Computed values

DFT-r2SCAN predicts that an In atom (with a share of the trapped electrons; neighbours O at 2.18, 2.32 and 2.46 Å; nearest metal Zn at 3.08 Å; 2.35 Å from the defect) at an O vacancy holding two H (charge 0; as one H on metal and a hydroxyl; the missing O was bonded to 3 In; nearest metals In at 2.0 Å, In at 2.1 Å, In at 2.3 Å, Zn at 3.0 Å and Zn at 3.2 Å) in amorphous InGaZnO4 (remark: such values missed their lab check, which had only other elements; a learned potential made the glass; it may ionize in a larger cell; includes a lasting rearrangement of the glass) has a quadrupole coupling C_Q of ¹¹⁵In of -300 MHz and a field-gradient asymmetry η of 0.47.